First-principles data

Crystal & Case & Method & Remark & Ground-state QTAIM charge of C [e] \\
\hline
α-cristobalite SiO2(101) with 4.9 single silanols per nm² & C atom (in C6H19N3Sb; bonded to 3 H and N; C-N 1.48 Å; one of 2 alike) of reacted Sb(NMe2)3 (turned into C6H19N3Sb (with H from the slab, on O)), coverage 0.61 per nm² & r²SCAN on r²SCAN+rVV10 geometries & other products may be lower & 0.32 \\